Calculated properties

| Crystal | Space group | Case | Theory | Remark | Result |
|---|---|---|---|---|---|
| orthorhombic La$_2$Cu$_3$Ge | Pmm2 | - | SOGGA11 | - | E$_{form}$ -0.45 eV per atom |
| hexagonal InGaO3 | P63/mmc | -2.25% uniaxial strain along [11-20] | DFT-LDA | - | strain energy 3.358 meV atom⁻¹; stress along the uniaxial loading direction (positive for tension) -4.254 GPa |
| orthorhombic Ir$_2$In$_2$B | Immm | - | HSE06 hybrid DFT | - | density of states within about 0.2 eV of the Fermi energy 0.263 states/eV per atom; Voigt–Reuss–Hill shear modulus 72.38 GPa; VRH-averaged elastic modulus E 189.9 GPa; ν$_H$ 0.311; longitudinal sound velocity v$_l$ (polycrystalline) 4.486 km s⁻¹; v$_t$ (polycrystal) 2.347 km s⁻¹ |
| monoclinic Ti$_3$S$_5$Se | Cm | on the lattice of Hf3S5Se | r2SCAN+D3(BJ) | without LO-TO splitting | highest phonon wavenumber at q = 0 (without LO–TO splitting) 334 cm-1 |
| hexagonal CsAcSe$_2$ | P6$_3$/mmc | - | r2SCAN meta-GGA | - | static dielectric constant κ 10.8 |
| tetragonal Ba$_2$CaAl | P4/mmm | - | r2SCAN meta-GGA | - | ab-plane electron-phonon resistivity at 300 K 40.77 μΩ cm; phonon-limited electrical resistivity ρ$_c$ at 300 K 98.23 μΩ cm; electron-phonon coupling constant λ 0.351; electron mean free path at 300 K 5.631 nm |
| CaF2-type nickel disilicide | - | - | HSE12+SOC | - | theoretical energy gap 0.00 eV |
| tetragonal CaGaInS$_4$ | P4/nbm | - | r2SCAN meta-GGA | - | volume per atom 23.3 Å3/atom |
| trigonal dititanium nitride | P$\bar{3}$m1 | on the lattice of Hf2N | MACE-MPA-0 (machine-learned potential) | without LO-TO splitting | highest phonon wavenumber at q = 0 (without LO–TO splitting) 396 cm-1 |
| triclinic AlIn$_2$AuO$_6$ | P$\bar{1}$ | - | HSE06 hybrid DFT | without LO-TO splitting | highest phonon wavenumber at q = 0 (without LO–TO splitting) 723 cm-1 |
| rhombohedral In$_3$Ga$_2$P$_3$As$_2$ | R3m | - | MACE-MPA-0 (machine-learned potential) | - | elastic stiffness c44 23.45 GPa; ν$_H$ 0.311; calculated Vickers hardness (empirical relation) 4.081 GPa; longitudinal sound velocity v$_l$ (polycrystalline) 4.562 km s⁻¹; v$_t$ (polycrystal) 2.390 km s⁻¹; Debye temperature from elastic wave velocities 270.4 K |
| tetragonal LaRuIrGa$_2$ | I$\bar{4}$m2 | - | r2SCAN+SOC | - | theoretical energy gap 0.00 eV |
| V4Rh4ZnIn3 | I4mm | - | DFT (PBEsol) | - | theoretical energy gap 0.00 eV |
| monoclinic HfSn$_2$Se$_6$ | C2/m | on the lattice of TiSn2Se6 | rVV10 | without LO-TO splitting | highest phonon wavenumber at q = 0 (without LO–TO splitting) 221 cm-1 |
| Sc3TaO7 | C2221 | - | HSE06 hybrid DFT | - | theoretical minimum direct band gap 5.155 eV |
| triclinic Ga$_3$Sb$_3$Te$_4$Se$_2$ | P$\bar{1}$ | - | r2SCAN meta-GGA | - | incompressibility 37 GPa |